clean α-Al2O3(0001), surface O atom (bonded to 3 Al, and to Zn of the adsorbate; 0.2 Å below the adsorbate-free surface's top heavy atom; one of 3 alike) beside reacted ZnEt2 (split into C2H5Zn (on O) and C2H5 (on Al)), at a coverage of 0.73/nm²; HSE06 ΔSCF on r²SCAN+rVV10 geometries (remark: its lab check passed, but had no case like this; other products may be lower); oxygen 1s ionisation energy referred to the adsorbate-free surface's vacuum level after calibration against a single measured line: 535.62 eV; O 1s binding energy shift relative to the substrate peak: 0.39 eV
low-cristobalite SiO2 (101) facet terminated by single silanols at 4.9/nm², O atom (in H3O3Si; bonded to H and O; accepting an H bond from O, donating an H bond to O) of the adsorbed product of the step O-SiH3* + O3 → O-SiH2(OOOH)* (earlier: SiH3(NiPr2) binds at O-H and loses NiPr2 as HNiPr2), at a coverage of 0.61/nm²; PBEsol ΔSCF on r²SCAN+rVV10 geometries (remark: its lab check passed, but had no case like this; the product may have lower forms; less sure, as electrons probably drifted into a level that the hole pulls down); oxygen 1s ionisation energy referred to the adsorbate-free surface's vacuum level after calibration against a single measured line: 539.62 eV; O 1s binding energy shift relative to the substrate peak: 1.68 eV
hydroxylated monoclinic HfO2(-111), with 2.3 terminal OH and 2.3 bridging OH per nm², surface O atom (bonded to 2 Hf, and to Hf of the adsorbate; 0.6 Å below the adsorbate-free surface's top heavy atom) beside the adsorbed product of the step (O)2HfCl2* + H2O → (O)2HfCl(OH)* + HCl (earlier: HfCl4 binds at O-H and loses Cl as HCl, then the grafted group loses Cl as HCl to another O-H), coverage 0.76 per nm²; PBEsol ΔSCF on r²SCAN+rVV10 geometries (remark: its lab check passed, but had no case like this; the product may have lower forms); oxygen 1s ionisation energy referred to the adsorbate-free surface's vacuum level after calibration against a single measured line: 535.79 eV; O 1s binding energy shift relative to the substrate peak: 0.44 eV
clean surface of InGaZnO4 in the amorphous phase, O atom (in OH; bonded to H, and to Ga and In of the surface) of reacted H2O (split into OH (on Ga and In) and H (on O)), at a coverage of 0.86/nm²; HSE06 ΔSCF on r²SCAN+rVV10 geometries (remark: its lab check passed, but had no case like this; one small patch, and a learned potential made the glass; other products may be lower); oxygen 1s ionisation energy referred to the adsorbate-free surface's vacuum level after calibration against a single measured line: 538.52 eV; O 1s binding energy shift relative to the substrate peak: 2.47 eV
0.25 ML O(fcc)/Ir(111)-(2×2), surface O atom (bonded to 2 Si of the adsorbate; 1.8 Å above the adsorbate-free surface's top heavy atom) beside reacted Si2Cl6 (split into Cl2Si (on Ir and O), Cl3OSi (with O from the slab, on Ir) and Cl (on Ir)), at a coverage of 0.98/nm²; RPBE ΔSCF on r²SCAN+rVV10 geometries (remark: its lab check passed, but had no case like this; other products may be lower); BE(O 1s) relative to the Fermi edge with single-line experimental calibration: 531.74 eV
0.5 ML O(3-fold hollow)/Mo(110)-(2×1), surface O atom (bonded to 3 Mo, and to Si of the adsorbate; 0.3 Å above the adsorbate-free surface's top heavy atom) beside reacted SiMe3(OEt) (split into C3H9Si (on O) and C2H5O (on Mo)), at a coverage of 0.89/nm²; r²SCAN ΔSCF on r²SCAN+rVV10 geometries (remark: its lab check passed, but had no case like this; other products may be lower); BE(O 1s) relative to the Fermi edge with single-line experimental calibration: 531.44 eV
bare TiO2 anatase (001) surface; HSE06 ΔSCF on r²SCAN+rVV10 geometries (remark: the real surface's full reconstruction is left out); O 1s core-electron binding energy (CEBE) in the slab interior at ~4 Å depth, referred to vacuum and anchored to one measured line: 535.13 eV
Si(100)-(2×1) slab with one NH2 at the same end of every dimer in a row and one H at the opposite end, O atom (in C5H8O2; bonded to C, and to Si of the surface; accepting an H bond from O) of reacted acetylacetone (enol) (inserted into a surface Si-Si bond), at a coverage of 0.85/nm²; r²SCAN ΔSCF on r²SCAN+rVV10 geometries (remark: other products may be lower); oxygen 1s ionisation energy referred to the adsorbate-free surface's vacuum level after calibration against a single measured line: 535.90 eV
Ru(0001) with 1 ML of H in fcc sites, O atom (bonded to N) of intact adsorbed NO, at a coverage of 0.99/nm²; RPBE ΔSCF on r²SCAN+rVV10 geometries (remark: a bond of the surface opens); BE(O 1s) relative to the Fermi edge with single-line experimental calibration: 530.53 eV